Simulation summary

When Zn2Ge2As3P (C2) is calculated with DFT (r2SCAN), the energy separation between the two highest valence bands is 0.02 eV.